Task: estimate the r²SCAN+rVV10 with HSE06 band edges result for a Co interstitial defect in gallium antimonide-I (remark: an unsure finite-size correction; a lower state may be missing; spin-orbit coupling matters here, and is left out; less sure for a partly filled d or f shell).
Answer: transition level above valence band (+1/0) 0.82 eV and transition level below conduction band (+1/0) 0.05 eV

Task: estimate the r²SCAN-D4/SMD//B3LYP-D4 result for the aqueous cleavage of the Sn-N bond of Sn(OH)3-NHSn(OH)3 (a cluster model of the oxidised surface of a nitride of Sn) by HCl (3 further explicit waters, etchant at 1 mol/L, its parts already together, a path on which the metal first binds the new group) (remark: this method missed its lab check; the metal has fewer neighbors than in many solids, so may react far more easily than its film; the metal may hold too few waters; ωB97M-V's barriers on metals are below measured ones; forms with a further bridge, which can be much lower, were left out).
Answer: Gibbs energy barrier at 25 °C (largest rise from the reactants or any minimum reached first) 74.0 kJ/mol and log10 of the Eyring rate per bond in s⁻¹ (25 °C, 1 mol/L of preassociated etchant) -0.2

Q: What does r²SCAN+rVV10 give for polar orthorhombic ZrO2 (space group Pca2_1) with 3.12% of the cations replaced by Y and 1.56% of the anions replaced by Cl (stress-free cell, one SQS of composition Zr31YO63Cl, uniform +P to -P reversal, polar ↔ spacer layers) (remark: the band's highest image may be no saddle; another path to the same state is lower)?
A: The volume per cation site (at the transition state) is 37.25 Å³ and the calculated band gap (at the transition state) is 4.73 eV.

Q: What does r²SCAN+rVV10 give for the etch step *La + *OH + HF(g) → *La-F + H2O(g) (HF turning OH into H2O) on hydroxylated hexagonal La2O3(0001), with 10.0 OH per nm² (supercell cross-section 1.20 nm²) (remark: the surface has many forms, and lower ones may exist; the surface is metastable, as it has a lower form)?
A: The change in the cell's outward dipole (after the step, with any gaseous product gone, from the surface before the step) is -0.01 e Å.

Task: estimate the r²SCAN result for V_O near the HfO2/GaAs(110) interface (4.2 Å from the upper (110) face of GaAs, interface 1, into amorphous HfO2, 4 Hf bonded) (remark: one site in one model; one charge is only metastable; includes a wider rearrangement of the stack; not converged with the cell's size; the same calculation in HSE06 missed its lab check).
Answer: transition level above valence band of GaAs (+1/0) -0.01 eV

Q: What does transition-state theory on RPBE//r²SCAN+rVV10 give for the reaction O-Ta(NtBu)(NEtMe)2* + H2O → O-Ta(NtBu)(NEtMe)(OH)* + HNEtMe (co-reactant's ligand exchange; following O-H* + Ta(NtBu)(NEtMe)3 → O-Ta(NtBu)(NEtMe)2* + HNEtMe; the grafted Ta is bonded to one O of the surface) on OH-terminated α-cristobalite SiO2(101) with 4.9 OH nm⁻² as single silanols (slab area 1.63 nm² per cell) (remark: r2SCAN+rVV10 missed its lab check on barriers; a higher saddle may lie on the way; a lower path may exist; the reference surface relaxed to a lower form)?
A: The log10 of the rate of crossing the barrier in s⁻¹ (from the gas at 1 Torr, per free site, 100 °C) is -4.3, the log10 of the rate of crossing the barrier in s⁻¹ (from the gas at 1 Torr, per free site, 200 °C) is -3.3, the log10 of the rate of crossing the barrier in s⁻¹ (from the gas at 1 Torr, per free site, 300 °C) is -2.6, the log10 of the rate of crossing the barrier in s⁻¹ (from the gas at 1 Torr, per free site, 400 °C) is -2.1, the log10 of the rate constant of crossing the barrier in s⁻¹ (from the adsorbed state, 100 °C) is 4.3 and the log10 of the rate constant of crossing the barrier in s⁻¹ (from the adsorbed state, 200 °C) is 5.8.

Q: What does r²SCAN molecular dynamics give for a recoiling N atom in gallium nitride (P63mc) (wurtzite phase, primary knock-on atom with 4 Ga nearest neighbors, 192-atom simulation cell, T = 0 K, initial velocity toward one of them ~3° off the bond, 3° from the vector to a nearest neighbor and 71° from the c-axis, aimed 0.1 Å wide of the Ga atom 1.9 Å ahead, one 29.7 eV recoil event)?
A: The kinetic energy of the struck atom (at 25.94 fs) is 8.70 eV, the kinetic energy of the struck atom (at 39 fs) is 1.78 eV, the kinetic energy of the struck atom (at 58.17 fs) is 1.83 eV, the kinetic energy of the struck atom (at 88.88 fs) is 0.13 eV, the kinetic energy of the struck atom (at 132.32 fs) is 0.25 eV and the kinetic energy of the struck atom (at 195.67 fs) is 0.29 eV.

Q: What does optB88-vdW on rev-vdW-DF2 geometries give for an ordered monolayer of the sulfonic acid C18H38O3S (R-SO3H → RSO3* + ½ H2, R = octadecyl) on bare Rh(111) surface (4.02 molecules per square nanometre, with 1 in the computational cell) (remark: not checked against measurements)?
A: The reaction energy per molecule (from the uncoated surface and the gas, negative if favourable) is -3.32 eV.

Q: What does transition-state theory on ωB97M-V//r²SCAN+rVV10 give for the reaction O-H* + NiCp2 → O-Ni(C5H5)* + CpH (first ligand exchange) on hydroxylated (0001) surface of α-Al2O3 with a bridging OH density of 15.3 nm⁻² (periodic surface cell, 1.37 nm²) (remark: r2SCAN+rVV10 missed its lab check on barriers)?
A: The log10 of the rate constant of crossing the barrier in s⁻¹ (from the adsorbed state, 100 °C) is -12.1, the log10 of the rate constant of crossing the barrier in s⁻¹ (from the adsorbed state, 200 °C) is -6.8, the log10 of the rate constant of crossing the barrier in s⁻¹ (from the adsorbed state, 300 °C) is -3.3 and the log10 of the rate constant of crossing the barrier in s⁻¹ (from the adsorbed state, 400 °C) is -0.8.

Q: What does PBEsol give for the band of the wag of SH2 bonded to Zn (mixed with the rock of SH2 bonded to Zn; the 2nd highest in wavenumber of 3 such; one mode per cell) at the reacting site after the step S-H* + MoO2Cl2 → S-MoO2Cl* + HCl on H2S/zb-ZnS(110) (one molecule per top-layer Zn, 1/3 dissociated into SH and H) (supercell cross-section 1.2 nm²) (remark: not checked against measurements; the product may have lower forms)?
A: The infrared intensity (per cell, field normal to the surface) is 1.0 km/mol.

Q: What does r²SCAN+rVV10 give for a 3-atom Sn cluster on W(110), with half a layer of O in threefold hollows (2×1) (lowest heaped or upright form)?
A: The shortest Sn-Sn distance within the cluster is 2.80 Å, the shortest distance to a surface W atom is 2.77 Å, the net Bader charge on the cluster is 0.32 e, the net Hirshfeld spin moment on the cluster is 0.0 μB and the adhesion energy against the free cluster frozen in this shape (positive if bound) is 4.32 eV.

Task: estimate the r²SCAN+rVV10//rev-vdW-DF2 result for the splitting of surface-bound AlH(CH3)2 into surface-bound Al(CH3)2 and H on the Al/Sc-terminated (111) face of Al3Sc already carrying 5.2 adsorbed iodine atoms per square nanometer (cell cross-section 1.16 nm^2) (remark: this method puts whole depositions too far uphill; an adsorbed state may be short-lived; the layer rearranges into a higher form than its reference, and a lower one may exist).
Answer: reaction energy (each species adsorbed separately) -0.40 eV

Task: estimate the r²SCAN result for Cl diffusion along the coincidence interface of Cu(111) with β-Si3N4(0001) (commensurate 9:1 interface supercell, rotated 0°, Si3N4 strained -0.3%/-0.3%) (remark: this method missed its lab check; an idealized interface; may depend on the cell's width).
Answer: activation energy in the easiest direction minus the bulk's 0.17 eV and activation energy in the easiest direction minus the bulk's, plus the segregation energy -1.60 eV

Task: estimate the RPBE//r²SCAN+rVV10 result for the etch step (*N)2SiF2 + Cl(g) → (*N)SiClF2 + *N• (Cl• breaking the Si-N back bond, from the Si side; once the site has reacted with 1 HF; the site also has a dative bond to *NH2) on (0001) face of beta-Si3N4 bearing 6.0 fluorine atoms and 6.0 NH per square nanometer (1.50 nm^2 surface supercell) (remark: r2SCAN+rVV10 missed its lab check on barriers; any barrier to the etchant's arrival is left out; semilocal DFT tends to lower or remove radicals' barriers; the gas has taken charge in one state, which semilocal DFT tends to put too low; the saddle covers only a later part of the step; the saddle may be that of another motion).
Answer: activation barrier (from the adsorbed state) 0.13 eV and overall barrier (largest rise from any state to a later one) 0.13 eV

Q: What does HSE06 give for O on N's site next to Sc on Al's site in wurtzite AlN (P63mc) (in its lowest form at each charge) (remark: not checked against measurements)?
A: The change in formation energy at a hydrostatic volume change of -1.5% (charge 0) is 151 meV, the change in formation energy at a hydrostatic volume change of +1.5% (charge 0) is -149 meV, the change in formation energy at -2% biaxial strain in the (001) plane (charge 0) is 313 meV, the change in formation energy at +2% biaxial strain in the (001) plane (charge 0) is -370 meV, the change in formation energy at -1% strain under uniaxial stress along [100] in the most favourable orientation (charge 0) is 50 meV and the change in formation energy at +1% strain under uniaxial stress along [100] in the most favourable orientation (charge 0) is -72 meV.

Q: What does optB88-vdW//rev-vdW-DF2 give for atomic H adsorbed on Ru(10-15) precovered with 1.8 dmpd per nm² (1.69 nm² cell, dmpd: 2,4-dimethylpentadienyl) (remark: the same calculation in rev-vdW-DF2 missed its lab check on clean surfaces; the clean surface's cell may differ in width)?
A: The change in adsorption energy from the clean surface (positive if weaker) is -0.06 eV.